DFT results

DFT-HSE06 predicts that B12CNaP in Ima2 has a theoretical lowest direct bandgap of 3.83 eV and a theoretical E_gap with SO coupling of 3.40 eV.
DFT-r2SCAN predicts that Ca2Zn2Al3 in C2/m has a maximum ρλ over the transport axes of 20.2 ×10⁻¹⁶ Ω m².
r2SCAN+U shifted to the HSE06 gap gives RaNiCm2O5 in Immm a refractive index along the a axis at 589 nm of 2.19, a refractive index along the b axis at 589 nm of 2.17 and an index of refraction for c-polarized light (589 nm) of 2.21.
DFT-r2SCAN predicts that KNa3O12Pa4 in Im-3 has an energy offset between the first and second valence bands of 0.00 eV.
DFT-r2SCAN predicts that In5Y4 in P63/mcm has a heat of formation of -0.53 eV/atom.
r2SCAN+rVV10 predicts that Ba6P3S in P21/c has an average Bader volume per Ba atom of 33.8 Å3, an average Bader volume per P atom of 45.6 Å3 and an average Bader volume per S atom of 35.9 Å3.
DFT-r2SCAN gives Hf3Rh4Sc in Pmmm an absorption cross section per unit volume of a small sphere in water from 400 to 700 nm of 20 μm²/μm³ and an absorption cross section per unit volume of a small sphere in water from 700 to 1350 nm of 6.7 μm²/μm³.
r2SCAN+U predicts that BaCrO8V2 in P-3m1 has a per-atom electron population of the occupied Ba(5p) states of 5.9, a VBM-referenced center of mass of the occupied Ba 5p partial DOS of -10.70 eV, a per-atom electron population of the occupied Cr(3d) states of 3.8, a VBM-referenced center of mass of the occupied Cr 3d partial DOS of -3.31 eV, a per-atom electron population of the occupied V(3d) states of 2.9 and a VBM-referenced center of mass of the occupied V 3d partial DOS of -3.50 eV.